{"formula": "orthorhombic Ba3CeSe7", "sg": "Imm2, No. 44", "xc": "r2SCAN+rVV10", "hole mass (along b) [m_e]": 1.4, "hole mass (along a) [m_e]": 1.8, "hole mass (along c) [m_e]": 18}
{"formula": "NaEuMo2O8", "sg": "I-4", "xc": "r²SCAN", "hole mass (in the ab plane) [m_e]": 3.1, "hole mass (along c) [m_e]": 11}
{"formula": "FrRb5F6", "sg": "C2/m", "xc": "r²SCAN", "hole mass (along [10−1]) [m_e]": 1.8, "hole mass (along b) [m_e]": 31, "hole mass (along [101]) [m_e]": 32}
{"formula": "Na4ScIn3S8", "sg": "R-3m", "xc": "r²SCAN", "hole mass (in the ab plane) [m_e]": 0.71, "hole mass (along c) [m_e]": 7.1}
{"formula": "rhombohedral In2Mg3S6", "sg": "R3, No. 146", "xc": "r2SCAN+rVV10", "hole mass (in the ab plane) [m_e]": 5.9, "hole mass (along c) [m_e]": 0.75}
{"formula": "monoclinic Co2K3O4", "sg": "C2/c, No. 15", "xc": "r2SCAN+U", "hole mass (at 2° from c) [m_e]": 1.9, "hole mass (along b) [m_e]": 15, "hole mass (at 2° from the normal to the bc plane) [m_e]": 36}
{"formula": "orthorhombic Fe2Si3", "sg": "Pbcn, No. 60", "xc": "r²SCAN", "hole mass (along b) [m_e]": 0.23, "hole mass (along c) [m_e]": 0.65, "hole mass (along a) [m_e]": 0.67}
{"formula": "orthorhombic O4SrYb2", "sg": "Pnma, No. 62", "xc": "r²SCAN", "hole mass (along b) [m_e]": 1.7, "hole mass (along c) [m_e]": 4.7, "hole mass (along a) [m_e]": 9.4}
{"formula": "tetragonal ordered Cs0.5Rb0.5I", "sg": "P4/mmm, No. 123", "xc": "r2SCAN+rVV10", "hole mass (in the ab plane) [m_e]": 0.94, "hole mass (along c) [m_e]": 1.4}
{"formula": "monoclinic Cl4F2TaTl2", "sg": "C2/m, No. 12", "xc": "r2SCAN+rVV10", "hole mass (along b) [m_e]": 2.7, "hole mass (along a) [m_e]": 3.6}
{"formula": "orthorhombic BCsK2S3", "sg": "Pmmn, No. 59", "xc": "r2SCAN+rVV10", "hole mass (along a) [m_e]": 1.2, "hole mass (along c) [m_e]": 1.5, "hole mass (along b) [m_e]": 4.2}
{"formula": "rhombohedral HgLi4Sb2", "sg": "R-3m, No. 166", "xc": "r2SCAN+rVV10", "hole mass (in the ab plane) [m_e]": 0.46, "hole mass (along c) [m_e]": 0.91}
{"formula": "monoclinic CuMgNdSe3", "sg": "P21/m, No. 11", "xc": "r²SCAN", "hole mass (along b) [m_e]": 0.39, "hole mass (at 2° from a) [m_e]": 3.7}
{"formula": "monoclinic C4H5N5O2", "sg": "P21/c, No. 14", "xc": "r2SCAN+rVV10", "hole mass (at 3° from the normal to the bc plane) [m_e]": 11, "hole mass (along b) [m_e]": 39}
{"formula": "orthorhombic AgCaScTe3", "sg": "Cmcm, No. 63", "xc": "r2SCAN+rVV10", "hole mass (along c) [m_e]": 0.36, "hole mass (along a) [m_e]": 0.44, "hole mass (along b) [m_e]": 1.4}
{"formula": "CsSrVF6", "sg": "Imma", "xc": "r2SCAN+U", "hole mass (along c) [m_e]": 41}
{"formula": "triclinic Cl2O11Pu2Te4", "sg": "P-1, No. 2", "xc": "r²SCAN", "hole mass (at 17° from the normal to the bc plane) [m_e]": 3.5, "hole mass (at 12° from [1−1−1]) [m_e]": 7.9, "hole mass (at 9° from [01−1]) [m_e]": 25}
{"formula": "monoclinic BCs3Ge2O7", "sg": "C2/c, No. 15", "xc": "r²SCAN", "hole mass (at 2° from c) [m_e]": 7.0, "hole mass (at 2° from the normal to the bc plane) [m_e]": 13}
{"formula": "tetragonal Ga2PoSe4", "sg": "I4/m, No. 87", "xc": "r2SCAN+rVV10", "hole mass (in the ab plane) [m_e]": 1.0, "hole mass (along c) [m_e]": 0.60}
{"formula": "orthorhombic NiO6PbSe2", "sg": "Cmc21, No. 36", "xc": "r2SCAN+U", "hole mass (along c) [m_e]": 6.0, "hole mass (along a) [m_e]": 12, "hole mass (along b) [m_e]": 49}
{"formula": "orthorhombic BeKS3Sc", "sg": "Cmcm, No. 63", "xc": "r²SCAN", "hole mass (along a) [m_e]": 0.27, "hole mass (along c) [m_e]": 2.4, "hole mass (along b) [m_e]": 6.7}
{"formula": "triclinic C12H10Cl2N2O4Pd", "sg": "P-1, No. 2", "xc": "r2SCAN+rVV10", "hole mass (at 5° from a) [m_e]": 1.7, "hole mass (at 14° from b) [m_e]": 11}
{"formula": "Cs2KInSb2", "sg": "Ibam", "xc": "r2SCAN+rVV10", "hole mass (along a) [m_e]": 0.55, "hole mass (along c) [m_e]": 2.7, "hole mass (along b) [m_e]": 3.7}
{"formula": "orthorhombic BrO2RaSb", "sg": "Cmcm, No. 63", "xc": "r²SCAN", "hole mass (along a) [m_e]": 2.1, "hole mass (along c) [m_e]": 2.3, "hole mass (along b) [m_e]": 23}